Calculated properties

Crystal & Space group & Case & Functional & log10 tracer self-diffusion coefficient of fluorine at 800 K with no defects introduced (DFT-corrected force-field MD, value or upper bound) [cm²/s] & log₁₀ σ_F (ionic, 800 K, perfect crystal, value or upper limit) [log₁₀ of S/cm] & Arrhenius activation energy of fluorine diffusivity in the pristine bulk crystal from MD simulations using a DFT-corrected machine-learning potential [eV] \\
\hline
RbPbBiF6 & Cmcm, #63 & element: F, temperature: 800, vacancies: 0 & PET-MAD corrected by r2SCAN, by classical dynamics & -4.84 & 0.24 & 0.23 \\